First-principles data

Within ωB97X-D3(BJ), gaseous TaI5 (name: tantalum pentaiodide) is found to have a Hirshfeld partial charge on tantalum of 0.34 e, a minimum Hirshfeld charge on a single I atom of -0.10 e and a max. Hirshfeld charge on one I atom of -0.05 e.
Within DD-r2SCAN, an oxygen interstitial in monoclinic Ga1 In1 O4 Zn1 in P2/m, monoclinic (cation-ordered phase, lowest-total-energy configuration at each defect charge) (remark: not checked against measurements) is found to have a (−2/0) thermodynamic transition level above the valence band edge of 3.29 eV, a shift per unit pressure of the (0/-2) defect level measured from the valence band edge, ET − EV of -14 meV/GPa and a pressure coefficient of the energy separation from the (0/-2) level up to the CBM of 37 meV/GPa.